Relaxed structures from a DFT study of interstitial F at the C core of the Lomer edge dislocation in SiC (F-43m)

They can include metastable forms and reference structures, such as a clean host or a free molecule. Learned potentials proposed many of the starting structures, and made any amorphous part.

The defect in the dipole's cell (C280FSi280, charge +3), relaxed in r2SCAN:
561
Lattice="15.3561 -15.482 -1.5404 15.3562 15.482 1.5401 0 0 12.3218" pbc="T T T"
Si 15.33 -13.797 0.002
C 16.985 -12.702 0.001
C 13.94 -12.622 0.004
Si 15.778 -9.352 0.016
Si 18.847 -9.419 0.009
Si 12.744 -9.304 0.005
Si 9.75 -9.23 -0.009
C 17.335 -8.273 0.009
C 20.442 -8.346 0.006
C 8.205 -8.212 -0.007
C 11.273 -8.201 0
C 14.283 -8.247 0.003
Si 6.642 -5.164 -0.002
Si 9.719 -5.159 -0.002
Si 12.731 -5.067 -0.002
Si 15.73 -4.98 -0.001
Si 18.82 -4.943 0
Si 21.946 -4.91 0.012
Si 25.091 -4.929 0.016
C 8.181 -4.175 -0.001
C 5.168 -4.06 -0.001
C 11.193 -4.053 -0.002
C 14.16 -3.895 -0.002
C 17.212 -3.851 -0.001
C 20.334 -3.793 0.001
C 26.709 -3.846 0.024
C 23.507 -3.747 0.024
Si 7.024 -1.042 0
Si 9.329 -1.039 -0.002
Si 4.17 -0.672 -0.001
Si 12.183 -0.671 -0.001
Si 1.116 -0.563 -0.005
Si 15.241 -0.579 -0.002
Si 18.355 -0.519 -0.002
Si 28.731 -0.531 -0.009
Si 21.553 -0.378 -0.001
Si 25.51 -0.404 -0.008
C 15.075 -14.893 1.541
Si 17.138 -11.61 1.54
Si 14.095 -11.541 1.541
C 15.682 -10.462 1.54
C 18.771 -10.547 1.54
C 12.687 -10.364 1.54
Si 8.195 -7.198 1.539
Si 11.271 -7.182 1.539
Si 14.291 -7.18 1.539
Si 17.341 -7.166 1.54
Si 20.44 -7.202 1.543
Si 23.539 -7.229 1.545
C 6.647 -6.186 1.539
C 9.733 -6.173 1.539
C 12.776 -6.108 1.539
C 15.79 -6.066 1.539
C 18.877 -6.059 1.54
C 21.986 -6.05 1.547
Si 8.18 -3.174 1.539
Si 5.242 -3.018 1.54
Si 11.118 -3.015 1.539
Si 14.034 -2.816 1.539
Si 17.095 -2.755 1.539
Si 20.257 -2.672 1.539
Si 26.83 -2.691 1.544
Si 23.532 -2.563 1.543
C 6.763 -2.049 1.54
C 9.6 -2.046 1.538
C 3.924 -1.755 1.54
C 12.439 -1.749 1.539
C 15.462 -1.662 1.539
C 18.562 -1.609 1.538
C 28.534 -1.62 1.536
C 21.777 -1.489 1.539
C 25.328 -1.5 1.54
Si 6.238 1.438 1.54
Si 10.127 1.439 1.539
Si 3.057 1.611 1.541
Si 13.32 1.599 1.539
Si 16.419 1.658 1.539
Si 19.45 1.748 1.539
Si 27.683 1.759 1.529
Si 22.274 2.069 1.538
Si 24.857 2.067 1.541
C 8.191 2.405 1.54
C 11.596 2.648 1.54
C 4.786 2.66 1.54
C 14.77 2.748 1.54
C 17.829 2.82 1.54
C 20.721 3.035 1.539
C 26.409 3.033 1.533
C 23.567 3.305 1.537
Si 6.626 5.941 1.543
Si 9.753 5.933 1.541
Si 12.906 6.028 1.541
Si 15.988 6.075 1.54
Si 19 6.153 1.539
Si 22.016 6.259 1.534
C 8.188 7.096 1.543
C 11.3 7.112 1.542
C 14.421 7.164 1.541
C 17.461 7.207 1.54
C 20.473 7.264 1.537
Si 18.983 10.413 1.536
Si 12.897 10.505 1.546
Si 15.99 10.487 1.539
C 14.497 11.611 1.541
C 17.547 11.587 1.532
Si 15.33 -13.797 3.08
C 16.985 -12.703 3.08
C 13.94 -12.622 3.077
Si 15.778 -9.353 3.064
Si 18.847 -9.421 3.072
Si 12.744 -9.304 3.075
Si 9.751 -9.229 3.088
C 17.335 -8.273 3.07
C 20.442 -8.349 3.076
C 8.206 -8.212 3.086
C 11.273 -8.201 3.079
C 14.283 -8.247 3.075
Si 6.647 -5.166 3.08
Si 9.722 -5.16 3.08
Si 12.733 -5.067 3.079
Si 15.734 -4.979 3.079
Si 18.827 -4.941 3.079
Si 21.965 -4.893 3.08
Si 25.119 -4.903 3.08
C 8.185 -4.176 3.08
C 5.175 -4.063 3.081
C 11.196 -4.053 3.079
C 14.163 -3.895 3.079
C 17.217 -3.85 3.079
C 20.345 -3.789 3.079
C 26.751 -3.81 3.081
C 23.546 -3.709 3.08
Si 7.027 -1.043 3.08
Si 9.332 -1.04 3.079
Si 4.176 -0.673 3.081
Si 12.185 -0.672 3.079
Si 1.129 -0.574 3.081
Si 15.243 -0.579 3.079
Si 18.358 -0.519 3.079
Si 28.748 -0.52 3.081
Si 21.56 -0.376 3.079
Si 25.556 -0.377 3.081
C 5.899 0.38 3.08
C 10.469 0.38 3.08
C 2.801 0.525 3.081
C 13.574 0.517 3.08
C 16.669 0.575 3.079
C 19.772 0.666 3.079
C 27.348 0.67 3.081
C 22.744 1.055 3.079
C 24.379 1.053 3.08
Si 8.189 3.574 3.08
Si 4.913 3.766 3.08
Si 11.468 3.755 3.08
Si 14.61 3.843 3.08
Si 17.665 3.909 3.079
Si 20.623 4.087 3.079
Si 26.502 4.09 3.08
Si 23.562 4.271 3.08
C 6.6 4.778 3.08
C 9.781 4.772 3.08
C 12.977 4.909 3.08
C 16.076 4.981 3.08
C 19.068 5.097 3.08
C 22.031 5.257 3.08
C 25.092 5.254 3.08
Si 11.295 8.257 3.084
Si 14.409 8.276 3.081
Si 17.445 8.279 3.079
Si 20.46 8.288 3.078
C 9.736 9.416 3.09
C 12.863 9.388 3.084
C 15.943 9.393 3.08
C 18.952 9.361 3.078
Si 14.637 12.716 3.081
Si 17.683 12.665 3.078
C 16.261 13.822 3.076
C 15.083 -14.862 4.645
Si 17.176 -11.572 4.595
Si 14.147 -11.467 4.569
C 18.795 -10.529 4.609
C 12.694 -10.355 4.613
C 15.722 -10.422 4.591
Si 8.194 -7.191 4.623
Si 11.277 -7.183 4.621
Si 14.295 -7.184 4.617
Si 17.34 -7.173 4.614
Si 20.439 -7.205 4.614
C 6.646 -6.182 4.623
C 9.737 -6.174 4.621
C 12.781 -6.11 4.619
C 15.793 -6.069 4.617
C 18.876 -6.063 4.616
C 21.985 -6.052 4.612
Si 8.181 -3.174 4.62
Si 5.242 -3.018 4.621
Si 11.119 -3.015 4.62
Si 14.034 -2.816 4.619
Si 17.095 -2.756 4.619
Si 20.257 -2.672 4.619
Si 26.83 -2.691 4.618
Si 23.532 -2.564 4.617
C 6.763 -2.049 4.62
C 9.6 -2.046 4.62
C 3.924 -1.755 4.622
C 12.44 -1.749 4.62
C 15.462 -1.662 4.619
C 18.562 -1.61 4.619
C 28.534 -1.621 4.626
C 21.777 -1.489 4.619
C 25.327 -1.5 4.621
Si 6.238 1.438 4.621
Si 10.127 1.439 4.62
Si 3.057 1.61 4.621
Si 13.32 1.599 4.62
Si 16.419 1.658 4.619
Si 19.45 1.748 4.619
Si 27.683 1.759 4.633
Si 22.274 2.069 4.62
Si 24.857 2.066 4.62
C 8.191 2.405 4.62
C 11.597 2.648 4.62
C 4.785 2.659 4.621
C 14.77 2.748 4.62
C 17.829 2.82 4.62
C 20.721 3.035 4.62
C 26.409 3.033 4.627
C 23.567 3.305 4.623
Si 6.626 5.939 4.619
Si 9.755 5.931 4.62
Si 12.908 6.027 4.621
Si 15.989 6.075 4.621
Si 19.001 6.154 4.62
Si 22.016 6.26 4.624
C 8.188 7.093 4.62
C 11.303 7.11 4.62
C 14.423 7.164 4.621
C 17.462 7.209 4.621
C 20.473 7.265 4.623
Si 18.992 10.408 4.621
Si 12.914 10.517 4.621
Si 16.001 10.486 4.621
C 14.517 11.614 4.621
C 17.563 11.578 4.621
Si 15.453 -13.65 6.106
C 17.065 -12.635 6.137
C 14.076 -12.472 6.092
Si 15.788 -9.354 6.148
Si 21.945 -4.911 6.147
Si 25.091 -4.929 6.144
C 26.709 -3.846 6.137
C 23.506 -3.748 6.136
Si 18.855 -9.418 6.154
Si 12.758 -9.306 6.157
Si 9.756 -9.224 6.166
C 17.341 -8.274 6.155
C 20.447 -8.346 6.156
C 8.208 -8.209 6.164
C 11.283 -8.203 6.161
C 14.293 -8.249 6.157
Si 6.642 -5.162 6.162
Si 9.722 -5.159 6.161
Si 12.733 -5.068 6.16
Si 15.732 -4.982 6.159
Si 18.819 -4.946 6.158
C 8.182 -4.175 6.162
C 5.167 -4.058 6.164
C 11.195 -4.053 6.16
C 14.162 -3.896 6.159
C 17.213 -3.853 6.159
C 20.333 -3.795 6.157
Si 7.024 -1.042 6.161
Si 9.329 -1.039 6.16
Si 4.169 -0.672 6.162
Si 12.183 -0.671 6.16
Si 1.116 -0.563 6.168
Si 15.242 -0.579 6.159
Si 18.355 -0.519 6.159
Si 28.731 -0.531 6.171
Si 21.553 -0.378 6.159
Si 25.51 -0.404 6.168
C 5.897 0.38 6.162
C 10.468 0.38 6.16
C 2.8 0.531 6.166
C 13.573 0.517 6.16
C 16.668 0.575 6.16
C 19.771 0.665 6.16
C 27.379 0.682 6.21
C 24.376 1.043 6.157
C 22.743 1.051 6.163
Si 8.192 3.574 6.16
Si 4.925 3.772 6.157
Si 11.469 3.755 6.16
Si 14.612 3.843 6.16
Si 17.667 3.909 6.16
Si 20.626 4.088 6.16
Si 26.533 4.056 6.183
Si 23.578 4.259 6.17
C 6.607 4.78 6.159
C 9.783 4.772 6.16
C 12.978 4.909 6.161
C 16.078 4.981 6.161
C 19.071 5.097 6.16
C 22.043 5.248 6.167
C 25.116 5.232 6.178
Si 8.183 8.253 6.155
Si 11.296 8.257 6.157
Si 14.409 8.276 6.16
Si 17.445 8.279 6.162
Si 20.46 8.291 6.163
C 9.736 9.416 6.151
C 12.863 9.388 6.158
C 15.943 9.393 6.163
C 18.952 9.362 6.165
Si 14.637 12.716 6.161
Si 17.683 12.666 6.164
C 16.261 13.822 6.167
C 15.085 -14.562 7.702
Si 17.192 -11.568 7.701
Si 14.172 -11.466 7.702
C 18.805 -10.526 7.701
C 12.712 -10.358 7.701
C 15.736 -10.423 7.701
Si 8.194 -7.189 7.701
Si 11.279 -7.183 7.701
Si 14.297 -7.186 7.7
Si 17.339 -7.175 7.7
Si 20.437 -7.206 7.699
Si 23.533 -7.231 7.697
C 6.644 -6.181 7.702
C 9.738 -6.174 7.701
C 12.783 -6.111 7.7
C 15.792 -6.07 7.699
C 18.872 -6.065 7.699
C 21.979 -6.052 7.696
Si 8.172 -3.171 7.701
Si 5.225 -3.012 7.704
Si 11.114 -3.014 7.701
Si 14.03 -2.816 7.7
Si 17.087 -2.757 7.699
Si 26.725 -2.778 7.673
Si 20.235 -2.679 7.699
Si 23.454 -2.63 7.666
C 6.751 -2.048 7.701
C 9.592 -2.045 7.701
C 3.897 -1.75 7.705
C 12.435 -1.749 7.7
C 15.457 -1.662 7.7
C 28.389 -1.711 7.672
C 18.551 -1.611 7.699
C 25.158 -1.613 7.658
C 21.75 -1.501 7.697
Si 6.243 1.438 7.702
Si 10.127 1.44 7.701
Si 3.081 1.627 7.697
Si 13.32 1.599 7.7
Si 16.42 1.659 7.699
Si 19.454 1.75 7.698
Si 27.987 1.831 7.683
Si 24.896 2.013 7.708
Si 22.282 2.075 7.696
C 8.195 2.404 7.702
C 11.597 2.648 7.701
C 4.802 2.666 7.701
C 14.77 2.749 7.701
C 17.832 2.82 7.7
C 20.729 3.037 7.698
C 23.614 3.277 7.71
Si 6.63 5.942 7.698
Si 9.755 5.933 7.699
Si 12.907 6.028 7.7
Si 15.989 6.075 7.701
Si 19.003 6.153 7.701
Si 22.02 6.26 7.703
C 8.19 7.097 7.697
C 11.301 7.112 7.699
C 14.422 7.164 7.701
C 17.462 7.207 7.702
C 20.475 7.263 7.703
Si 18.983 10.415 7.707
Si 12.897 10.505 7.696
Si 15.99 10.487 7.704
C 14.497 11.611 7.701
C 17.547 11.588 7.711
C 26.502 2.934 7.759
Si 18.854 -9.418 9.246
Si 12.758 -9.306 9.245
Si 9.755 -9.224 9.235
C 17.341 -8.274 9.245
C 20.446 -8.345 9.243
C 8.208 -8.209 9.239
C 11.282 -8.203 9.24
C 14.292 -8.249 9.243
Si 6.639 -5.161 9.241
Si 9.719 -5.159 9.24
Si 12.731 -5.068 9.24
Si 15.729 -4.983 9.24
Si 18.815 -4.948 9.241
Si 21.938 -4.912 9.241
Si 25.075 -4.933 9.241
C 8.179 -4.175 9.241
C 5.163 -4.059 9.242
C 11.193 -4.053 9.24
C 14.159 -3.896 9.24
C 17.209 -3.853 9.24
C 20.326 -3.797 9.24
C 26.691 -3.847 9.241
C 23.494 -3.742 9.241
Si 7.012 -1.039 9.241
Si 9.32 -1.035 9.24
Si 28.33 -0.793 9.242
Si 4.13 -0.663 9.242
Si 12.18 -0.67 9.24
Si 25.066 -0.678 9.241
Si 15.237 -0.579 9.24
Si 0.999 -0.498 9.242
Si 18.344 -0.519 9.239
Si 21.516 -0.381 9.24
F 26.664 -0.081 9.241
C 5.877 0.382 9.242
C 10.466 0.38 9.241
C 13.571 0.517 9.241
C 2.752 0.551 9.242
C 16.663 0.575 9.24
C 19.758 0.663 9.24
C 28.834 0.899 9.242
C 24.307 0.976 9.241
C 22.689 1.061 9.24
Si 8.195 3.576 9.241
Si 4.934 3.774 9.241
Si 11.469 3.755 9.241
Si 14.612 3.843 9.241
Si 17.669 3.909 9.24
Si 20.632 4.087 9.24
Si 26.543 4.07 9.241
Si 23.589 4.259 9.24
C 6.612 4.783 9.241
C 9.784 4.774 9.241
C 12.977 4.91 9.241
C 16.078 4.981 9.241
C 19.074 5.095 9.241
C 22.05 5.245 9.241
C 25.122 5.239 9.241
Si 11.288 8.255 9.239
Si 14.404 8.275 9.241
Si 17.443 8.278 9.242
Si 20.458 8.291 9.241
C 9.726 9.415 9.235
C 12.854 9.387 9.239
C 15.938 9.391 9.242
C 18.949 9.36 9.244
Si 14.583 12.697 9.246
Si 15.453 -13.65 9.297
C 17.066 -12.635 9.266
C 14.076 -12.472 9.311
Si 15.787 -9.354 9.253
Si 17.644 12.684 9.255
C 16.19 13.844 9.259
C 26.502 2.934 10.723
C 15.083 -14.862 10.759
Si 17.177 -11.571 10.808
Si 14.147 -11.467 10.834
C 18.796 -10.528 10.793
C 12.694 -10.355 10.789
C 15.722 -10.422 10.81
Si 8.193 -7.191 10.778
Si 11.275 -7.183 10.781
Si 14.294 -7.184 10.784
Si 17.337 -7.173 10.786
Si 20.436 -7.205 10.785
Si 23.533 -7.23 10.785
C 6.644 -6.182 10.78
C 9.735 -6.174 10.78
C 12.779 -6.11 10.781
C 15.79 -6.069 10.782
C 18.872 -6.064 10.784
C 21.979 -6.052 10.786
Si 8.171 -3.172 10.78
Si 5.225 -3.013 10.78
Si 11.113 -3.013 10.78
Si 14.029 -2.816 10.78
Si 17.087 -2.757 10.78
Si 26.725 -2.778 10.81
Si 20.236 -2.678 10.781
Si 23.454 -2.63 10.816
C 6.751 -2.048 10.781
C 9.592 -2.045 10.779
C 3.897 -1.75 10.78
C 12.435 -1.749 10.78
C 15.457 -1.662 10.78
C 28.389 -1.711 10.811
C 18.551 -1.611 10.78
C 25.158 -1.613 10.825
C 21.751 -1.501 10.783
Si 6.244 1.438 10.781
Si 10.127 1.44 10.781
Si 3.081 1.627 10.787
Si 13.32 1.599 10.78
Si 16.42 1.659 10.78
Si 19.454 1.75 10.781
Si 27.987 1.831 10.8
Si 24.897 2.013 10.774
Si 22.282 2.075 10.783
C 8.195 2.404 10.781
C 11.597 2.648 10.781
C 4.802 2.666 10.782
C 14.77 2.749 10.781
C 17.832 2.82 10.781
C 20.729 3.037 10.782
C 23.614 3.277 10.771
Si 6.63 5.943 10.782
Si 9.754 5.933 10.781
Si 12.905 6.028 10.781
Si 15.988 6.075 10.781
Si 19.002 6.153 10.78
Si 22.02 6.26 10.777
C 8.188 7.098 10.782
C 11.299 7.113 10.782
C 14.42 7.164 10.782
C 17.461 7.206 10.782
C 20.475 7.263 10.78
Si 18.979 10.414 10.782
Si 12.886 10.499 10.782
Si 15.984 10.483 10.782
C 14.484 11.602 10.782
C 17.54 11.582 10.782
C 5.897 0.381 12.321
C 10.468 0.38 12.321
C 2.8 0.531 12.318
C 13.573 0.517 12.321
C 16.668 0.575 12.321
C 19.771 0.665 12.32
C 27.38 0.682 12.273
C 24.376 1.043 12.325
C 22.743 1.051 12.317
Si 8.192 3.575 12.322
Si 4.925 3.773 12.326
Si 11.468 3.755 12.321
Si 14.611 3.843 12.321
Si 17.667 3.909 12.32
Si 20.626 4.087 12.32
Si 26.533 4.056 12.299
Si 23.578 4.258 12.31
C 6.607 4.782 12.323
C 9.782 4.773 12.322
C 12.976 4.91 12.322
C 16.077 4.981 12.322
C 19.071 5.097 12.321
C 22.043 5.247 12.314
C 25.116 5.232 12.304
Si 11.288 8.255 12.324
Si 14.404 8.275 12.322
Si 17.442 8.278 12.321
Si 20.458 8.29 12.319
C 9.726 9.415 12.328
C 12.854 9.387 12.324
C 15.937 9.391 12.322
C 18.949 9.36 12.32
Si 14.583 12.697 12.318
Si 17.644 12.683 12.31
C 16.191 13.844 12.306
